Task: estimate the r²SCAN result for Tl₃CuCd₂F₉ [C2/m, monoclinic].
Answer: distance between the nearest copper and fluorine atoms 1.93 Å, distance between the nearest cadmium and fluorine atoms 2.18 Å and distance between the nearest thallium and fluorine atoms 2.74 Å